Computed values

intermetallic CrMn$_2$Ru [No. 225] | r²SCAN | lowest optical phonon frequency at Γ (imaginary shown as negative): 138.2 cm^-1
In$_3$AlPN$_3$ [No. 156] | GGA-PBEsol (remark: without LO-TO splitting) | top zone-centre optical mode: 672 cm^-1
MgZn$_3$S$_2$Te$_2$ [No. 160] | vdW-DF-cx | hole effective mass (harmonic mean over directions): 0.357 m₀
barium strontium fluoride BaSrF$_2$ [No. 166] | PET-MAD-S 1.6 (machine-learned potential) | G$_H$: 19.70 GPa | isotropic Young's modulus in the Voigt–Reuss–Hill (VRH) scheme: 49.86 GPa | C$_{11}$: 62.24 GPa | C$_{12}$: 20.19 GPa | C$_{13}$: 20.39 GPa | C$_{33}$: 73.24 GPa
HfCo3Al2 [P4/mmm] | r²SCAN | mean atomic volume: 13 Å³/atom
D1a WNi$_4$ | MEAM (force field) | lowest optical phonon frequency at Γ (imaginary shown as negative): 188.5 cm^-1
zirconium palladium bismuth arsenide Zr$_3$Pd$_4$Bi$_2$As$_2$ [No. 121] | r2SCAN+SOC | formation energy: -0.7 eV per atom
SrAg2Zn [R-3m] | r²SCAN | basal-plane ρ$_e$-ph at 300 K: 9.755 μΩ cm | phonon resistivity ρ$_{ph}$ parallel to c at T = 300 K: 40.44 μΩ cm | electron-phonon coupling strength λ: 0.453 | conduction-electron mean free path at 300 K: 9.998 nm
Hf$_5$S$_3$Se$_5$Te$_2$ [No. 156], +4.5% biaxial strain in the (0001) plane, other dimensions held | SOGGA | density of states N(E) averaged over approximately E$_F$ ± 0.4 eV: 0.224 states/eV per atom
Ru$_2$W$_2$CN [No. 119] | GGA-PBEsol | density of states N(E) averaged over approximately E$_F$ ± 0.2 eV: 0.843 states/eV per atom | directionally averaged bare plasma frequency: 4.702 eV | unscreened plasma energy in the basal plane: 5.165 eV | unscreened plasma frequency along c: 3.603 eV | direction-averaged ρλ: 8.050 10⁻¹⁶ Ω m² | in-plane ρ$_0$ × λ (⊥ c): 6.701 10⁻¹⁶ Ω m²
cubic antiperovskite Ni$_3$CuN | SOGGA11 | computed VBM–CBM gap: 0.0 eV [experimental value: band gap 0 eV (perovskite, a metal, no gap)]
intermetallic MnNi [No. 187] | LAK (remark: not the ground state; doubtful) | density of states N(E) averaged over approximately E$_F$ ± 0.2 eV: 1.416 states/eV per atom | ⟨v$_F$⟩: 2.760 10⁵ m/s